Computed values

According to r²SCAN, HfTa<sub>5</sub>Mo<sub>6</sub> (Immm, #71) has a density of states within about 0.4 eV of the Fermi level of 0.893 states/eV per atom.
According to r2SCAN+rVV10, Ni<sub>2</sub>PtAgCu<sub>4</sub> (Pmm2, #25) has a density of states within about 0.4 eV of the Fermi level of 0.762 states/eV per atom.
At the rMS-RPBEl level, V6IrGa (Pm-3) shows a density of states within about 0.4 eV of the Fermi level of 0.916 states/eV per atom.
At the r2SCAN+rVV10 level, bismuth at the tin position in Ba<sub>4</sub>CaAl<sub>5</sub>Sn (P-6m2, #187) (substitution level 1/4) shows a density of states within about 0.4 eV of the Fermi level of 0.290 states/eV per atom.
At the GGA-PBEsol level, Bi substituting for Al in Pt3Al (Pm-3m) (1 in 8) shows a density of states within about 0.4 eV of the Fermi level of 0.532 states/eV per atom.
According to HSE, WTiMo2Se8 (Pmm2) has a density of states within about 0.4 eV of the Fermi level of 0.213 states/eV per atom.
At the optB88-vdW level, NiAu3 (C2/m) shows a density of states within about 0.4 eV of the Fermi level of 0.736 states/eV per atom.
At the HSE level, a neutral nitrogen interstitial in Ti<sub>2</sub>CrCN<sub>2</sub> (Immm, #71) (30 atoms/cell) shows a density of states within about 0.4 eV of the Fermi level of 0.148 states/eV per atom, a spin polarisation near the Fermi level of -55.20 %, a net spin moment of the cell of 11.02 μB and a largest spin moment on one atom of 2.435 μB.
According to v2-sregTM, a neutral platinum antisite on the nickel site (next to 4 Co, 4 Ni and 4 Pt) in FeCo<sub>2</sub>PtNi<sub>4</sub> (P4mm, #99) (32 atoms/cell) has a density of states within about 0.4 eV of the Fermi level of 0.912 states/eV per atom, a spin polarisation near the Fermi level of -53.88 %, a net spin moment of the cell of 36.28 μB and a largest spin moment on one atom of 2.801 μB.
According to BEEF-vdW, nickel at the iron position in Fe<sub>3</sub>Se<sub>4</sub> (R-3, #148) (substitution level 1/12) has a density of states within about 0.4 eV of the Fermi level of 0.670 states/eV per atom, a spin polarisation near the Fermi level of -9.21 %, a net spin moment of the cell of 17.89 μB and a largest spin moment on one atom of 1.861 μB.
At the AM05+U level, BaCuGa<sub>2</sub> (Cmcm, #63) shows a density of states within about 0.4 eV of the Fermi level of 0.450 states/eV per atom.
According to HSE, ZrNi2Ge3 (I4/mmm) has a density of states within about 0.4 eV of the Fermi level of 0.293 states/eV per atom.
According to GGA-PBEsol, a neutral Co vacancy (next to 8 Co and 4 Cr) in CrCo3 (P4/mmm) (32-atom cell) has a density of states within about 0.4 eV of the Fermi level of 1.379 states/eV per atom, a spin polarisation near the Fermi level of -20.00 %, a net spin moment of the cell of 24.37 μB and a largest spin moment on one atom of 1.590 μB.
At the GGA-PBEsol level, palladium at the cobalt position (site 4 of 6) in Ru<sub>2</sub>Co<sub>3</sub> (P3m1, #156) (16.7% Pd doping) shows a density of states within about 0.4 eV of the Fermi level of 1.042 states/eV per atom, a spin polarisation near the Fermi level of -21.33 %, a net spin moment of the cell of 7.644 μB and a largest spin moment on one atom of 1.828 μB.
At the GGA-PBEsol level, a neutral vacant manganese site (next to 12 Ni) in Mn<sub>2</sub>CoNi<sub>5</sub> (P4/mmm, #123) (32 atoms/cell) shows a density of states within about 0.4 eV of the Fermi level of 1.437 states/eV per atom, a spin polarisation near the Fermi level of 12.87 %, a net spin moment of the cell of 32.1 μB and a largest spin moment on one atom of 2.980 μB.
According to r²SCAN, iron at the iridium position in IrGe<sub>4</sub> (P3<sub>1</sub>21, #152) (substitution level 1/6) has a density of states within about 0.4 eV of the Fermi level of 0.233 states/eV per atom.
According to HSE, copper at the palladium position in PdAgZn<sub>2</sub> (Fm-3m, #225) (substitution level 1/8) has a density of states within about 0.4 eV of the Fermi level of 0.249 states/eV per atom.
According to HSE, a neutral Ti vacancy (11-fold site) in Ti6AuAs2 (P31m) (27-atom cell) (remark: doubtful: a label or description may not fit the structure that was computed) has a density of states within about 0.4 eV of the Fermi level of 0.580 states/eV per atom.
At the GGA-PBEsol level, a neutral vacant gallium site in Hf<sub>2</sub>Cu<sub>3</sub>Ga (Fmmm, #69) (36 atoms/cell) shows a density of states within about 0.4 eV of the Fermi level of 0.673 states/eV per atom.
According to SCAN, Ti<sub>6</sub>HfCN<sub>6</sub> (R3m, #160) has a density of states within about 0.4 eV of the Fermi level of 0.378 states/eV per atom.
According to HSE, TiTa<sub>2</sub>Nb<sub>3</sub>C<sub>3</sub> (R3, #146) has a density of states within about 0.4 eV of the Fermi level of 0.387 states/eV per atom.
According to HSE, a neutral Pt vacancy in CaPtZnAl2 (I4mm) (25-atom cell) has a density of states within about 0.4 eV of the Fermi level of 0.404 states/eV per atom.
According to TM, a neutral Sn vacancy (site 3 of 4) in AuCu7Sn8 (P-3m1) (48-atom cell) has a density of states within about 0.4 eV of the Fermi level of 0.345 states/eV per atom.
At the GGA-PBEsol level, CdCu2O3 (P2/m) (remark: doubtful: it relaxed to a cell whose proportions differ from the given one's by over 8%) shows a density of states within about 0.4 eV of the Fermi level of 0.315 states/eV per atom.